Computed values

Q: What does scalar-relativistic Hartree-Fock give for the boron–platinum neutral-atom pair in isolation (lowest potential curve found, separated-atom asymptote set to zero) (remark: not checked against measurements; lacks spin-orbit coupling, which matters here)?
A: The pair interaction energy at an interatomic distance of 1.4 Å is 1.146 eV and the pair interaction energy at an interatomic distance of 1.5 Å is -0.930 eV.

Q: What does scalar-relativistic r2SCAN give for the molybdenum–tungsten neutral-atom pair in isolation (lowest potential curve found, separated-atom asymptote set to zero) (remark: not checked against measurements)?
A: The pair interaction energy at an interatomic distance of 0.8 Å is 617.8 eV, the pair interaction energy at an interatomic distance of 0.9 Å is 363.5 eV and the pair interaction energy at an interatomic distance of 1 Å is 215.0 eV.

Task: estimate the scalar-relativistic ωB97M-V result for the chlorine–argon neutral-atom pair in isolation (lowest potential curve found, separated-atom asymptote set to zero) (remark: not checked against measurements).
Answer: pair interaction energy at an interatomic distance of 0.45 Å 985.0 eV, pair interaction energy at an interatomic distance of 0.5 Å 742.9 eV, pair interaction energy at an interatomic distance of 0.6 Å 455.9 eV, pair interaction energy at an interatomic distance of 0.7 Å 301.6 eV, pair interaction energy at an interatomic distance of 0.8 Å 204.3 eV and pair interaction energy at an interatomic distance of 0.9 Å 134.1 eV

Task: estimate the scalar-relativistic CCSD(T) result for the zirconium–molybdenum neutral-atom pair in isolation (lowest potential curve found, separated-atom asymptote set to zero) (remark: not checked against measurements; less sure, as one determinant describes the pair poorly).
Answer: pair interaction energy at an interatomic distance of 1.8 Å -1.145 eV

Task: estimate the scalar-relativistic ωB97M-V result for the lanthanum–lutetium neutral-atom pair in isolation (lowest potential curve found, separated-atom asymptote set to zero) (remark: not checked against measurements).
Answer: pair interaction energy at an interatomic distance of 2.6 Å -1.099 eV

Task: estimate the scalar-relativistic r2SCAN result for the hydrogen–antimony neutral-atom pair in isolation (lowest potential curve found, separated-atom asymptote set to zero) (remark: not checked against measurements).
Answer: pair interaction energy at an interatomic distance of 1.2 Å 1.497 eV, pair interaction energy at an interatomic distance of 1.3 Å -0.398 eV and pair interaction energy at an interatomic distance of 1.4 Å -1.558 eV

Task: estimate the scalar-relativistic PBE0 result for the cobalt–lead neutral-atom pair in isolation (lowest potential curve found, separated-atom asymptote set to zero) (remark: not checked against measurements).
Answer: pair interaction energy at an interatomic distance of 0.35 Å 7857.3 eV, pair interaction energy at an interatomic distance of 0.4 Å 5369.9 eV, pair interaction energy at an interatomic distance of 0.45 Å 3798.5 eV, pair interaction energy at an interatomic distance of 0.5 Å 2744.5 eV, pair interaction energy at an interatomic distance of 0.6 Å 1462.3 eV and pair interaction energy at an interatomic distance of 0.7 Å 814.5 eV

Q: What does scalar-relativistic Hartree-Fock give for an isolated pair of neutral Li and Zn atoms (lowest electronic state found, relative to the separate atoms) (remark: not checked against measurements)?
A: The pair interaction energy at an interatomic distance of 0.3 Å is 747.9 eV, the pair interaction energy at an interatomic distance of 0.35 Å is 510.8 eV, the pair interaction energy at an interatomic distance of 0.4 Å is 365.1 eV, the pair interaction energy at an interatomic distance of 0.45 Å is 270.3 eV, the pair interaction energy at an interatomic distance of 0.5 Å is 205.0 eV and the pair interaction energy at an interatomic distance of 0.6 Å is 121.7 eV.

Q: What does scalar-relativistic LDA give for the hydrogen–cesium neutral-atom pair in isolation (lowest potential curve found, separated-atom asymptote set to zero) (remark: not checked against measurements)?
A: The pair interaction energy at an interatomic distance of 1.2 Å is 7.367 eV, the pair interaction energy at an interatomic distance of 1.3 Å is 4.730 eV, the pair interaction energy at an interatomic distance of 1.4 Å is 2.846 eV, the pair interaction energy at an interatomic distance of 1.5 Å is 1.468 eV, the pair interaction energy at an interatomic distance of 1.6 Å is 0.445 eV and the pair interaction energy at an interatomic distance of 1.8 Å is -0.887 eV.

Task: estimate the scalar-relativistic ωB97M-V result for an isolated pair of neutral He and Y atoms (lowest electronic state found, relative to the separate atoms) (remark: not checked against measurements).
Answer: pair interaction energy at an interatomic distance of 0.3 Å 706.1 eV, pair interaction energy at an interatomic distance of 0.35 Å 511.2 eV, pair interaction energy at an interatomic distance of 0.4 Å 377.7 eV, pair interaction energy at an interatomic distance of 0.45 Å 281.9 eV, pair interaction energy at an interatomic distance of 0.5 Å 212.3 eV and pair interaction energy at an interatomic distance of 0.6 Å 125.0 eV

Task: estimate the scalar-relativistic r2SCAN result for the scandium–antimony neutral-atom pair in isolation (lowest potential curve found, separated-atom asymptote set to zero) (remark: not checked against measurements).
Answer: pair interaction energy at an interatomic distance of 2 Å 0.857 eV, pair interaction energy at an interatomic distance of 2.2 Å -1.395 eV and pair interaction energy at an interatomic distance of 2.4 Å -2.144 eV

Task: estimate the scalar-relativistic MP2 result for the zinc–rhenium neutral-atom pair in isolation (lowest potential curve found, separated-atom asymptote set to zero) (remark: not checked against measurements).
Answer: pair interaction energy at an interatomic distance of 0.9 Å 267.6 eV

Task: estimate the scalar-relativistic ωB97M-V result for an isolated pair of neutral Na and Nb atoms (lowest electronic state found, relative to the separate atoms) (remark: not checked against measurements).
Answer: pair interaction energy at an interatomic distance of 0.2 Å 8529.2 eV, pair interaction energy at an interatomic distance of 0.25 Å 5298.3 eV, pair interaction energy at an interatomic distance of 0.3 Å 3450.9 eV, pair interaction energy at an interatomic distance of 0.35 Å 2357.7 eV, pair interaction energy at an interatomic distance of 0.4 Å 1681.9 eV and pair interaction energy at an interatomic distance of 0.45 Å 1239.1 eV

Task: estimate the scalar-relativistic CCSD(T) result for the chromium–germanium neutral-atom pair in isolation (lowest potential curve found, separated-atom asymptote set to zero) (remark: not checked against measurements).
Answer: pair interaction energy at an interatomic distance of 1.2 Å 40.44 eV, pair interaction energy at an interatomic distance of 1.3 Å 25.27 eV, pair interaction energy at an interatomic distance of 1.4 Å 15.74 eV, pair interaction energy at an interatomic distance of 1.5 Å 9.620 eV, pair interaction energy at an interatomic distance of 1.6 Å 5.640 eV and pair interaction energy at an interatomic distance of 1.8 Å 1.378 eV

Task: estimate the scalar-relativistic Hartree-Fock result for the tellurium–osmium neutral-atom pair in isolation (lowest potential curve found, separated-atom asymptote set to zero) (remark: not checked against measurements).
Answer: pair interaction energy at an interatomic distance of 0.4 Å 8526.8 eV, pair interaction energy at an interatomic distance of 0.45 Å 5921.6 eV, pair interaction energy at an interatomic distance of 0.5 Å 4252.9 eV, pair interaction energy at an interatomic distance of 0.6 Å 2356.7 eV, pair interaction energy at an interatomic distance of 0.7 Å 1359.5 eV and pair interaction energy at an interatomic distance of 0.8 Å 807.8 eV

Task: estimate the scalar-relativistic PBE0 result for the indium–bismuth neutral-atom pair in isolation (lowest potential curve found, separated-atom asymptote set to zero) (remark: not checked against measurements).
Answer: pair interaction energy at an interatomic distance of 0.9 Å 560.9 eV, pair interaction energy at an interatomic distance of 1 Å 356.9 eV and pair interaction energy at an interatomic distance of 1.1 Å 227.8 eV

Q: What does scalar-relativistic Hartree-Fock give for the zinc–indium neutral-atom pair in isolation (lowest potential curve found, separated-atom asymptote set to zero) (remark: not checked against measurements)?
A: The pair interaction energy at an interatomic distance of 1.3 Å is 44.01 eV, the pair interaction energy at an interatomic distance of 1.4 Å is 28.93 eV, the pair interaction energy at an interatomic distance of 1.5 Å is 19.38 eV, the pair interaction energy at an interatomic distance of 1.6 Å is 13.21 eV, the pair interaction energy at an interatomic distance of 1.8 Å is 6.503 eV and the pair interaction energy at an interatomic distance of 2 Å is 3.273 eV.

Task: estimate the scalar-relativistic PBE0 result for the germanium–silver neutral-atom pair in isolation (lowest potential curve found, separated-atom asymptote set to zero) (remark: not checked against measurements).
Answer: pair interaction energy at an interatomic distance of 2.2 Å -1.363 eV

Q: What does scalar-relativistic MP2 give for an isolated pair of neutral N and Cu atoms (lowest electronic state found, relative to the separate atoms) (remark: not checked against measurements)?
A: The pair interaction energy at an interatomic distance of 1.5 Å is -0.484 eV.

Q: What does scalar-relativistic MP2 give for the niobium–iodine neutral-atom pair in isolation (lowest potential curve found, separated-atom asymptote set to zero) (remark: not checked against measurements)?
A: The pair interaction energy at an interatomic distance of 1.4 Å is 55.57 eV, the pair interaction energy at an interatomic distance of 1.5 Å is 36.56 eV, the pair interaction energy at an interatomic distance of 1.6 Å is 23.36 eV, the pair interaction energy at an interatomic distance of 1.8 Å is 8.271 eV, the pair interaction energy at an interatomic distance of 2 Å is 1.342 eV and the pair interaction energy at an interatomic distance of 2.2 Å is -1.924 eV.

Task: estimate the scalar-relativistic PBE0 result for the lanthanum–tantalum neutral-atom pair in isolation (lowest potential curve found, separated-atom asymptote set to zero) (remark: not checked against measurements; lacks spin-orbit coupling, which matters here).
Answer: pair interaction energy at an interatomic distance of 1.8 Å 4.613 eV, pair interaction energy at an interatomic distance of 2 Å -0.768 eV and pair interaction energy at an interatomic distance of 2.2 Å -2.747 eV

Task: estimate the scalar-relativistic r2SCAN result for the phosphorus–antimony neutral-atom pair in isolation (lowest potential curve found, separated-atom asymptote set to zero) (remark: not checked against measurements).
Answer: pair interaction energy at an interatomic distance of 1.3 Å 36.98 eV, pair interaction energy at an interatomic distance of 1.4 Å 23.61 eV, pair interaction energy at an interatomic distance of 1.5 Å 14.13 eV, pair interaction energy at an interatomic distance of 1.6 Å 7.507 eV, pair interaction energy at an interatomic distance of 1.8 Å 0.049 eV and pair interaction energy at an interatomic distance of 2 Å -2.847 eV

Task: estimate the scalar-relativistic CCSD(T) result for the potassium–calcium neutral-atom pair in isolation (lowest potential curve found, separated-atom asymptote set to zero) (remark: not checked against measurements).
Answer: pair interaction energy at an interatomic distance of 1.1 Å 69.92 eV, pair interaction energy at an interatomic distance of 1.2 Å 50.25 eV, pair interaction energy at an interatomic distance of 1.3 Å 36.68 eV, pair interaction energy at an interatomic distance of 1.4 Å 27.04 eV, pair interaction energy at an interatomic distance of 1.5 Å 20.08 eV and pair interaction energy at an interatomic distance of 1.6 Å 15.06 eV

Q: What does scalar-relativistic CCSD(T) give for the helium–sodium neutral-atom pair in isolation (lowest potential curve found, separated-atom asymptote set to zero) (remark: not checked against measurements)?
A: The pair interaction energy at an interatomic distance of 1.2 Å is 4.355 eV, the pair interaction energy at an interatomic distance of 1.3 Å is 2.869 eV, the pair interaction energy at an interatomic distance of 1.4 Å is 1.924 eV, the pair interaction energy at an interatomic distance of 1.5 Å is 1.322 eV, the pair interaction energy at an interatomic distance of 1.6 Å is 0.938 eV and the pair interaction energy at an interatomic distance of 1.8 Å is 0.528 eV.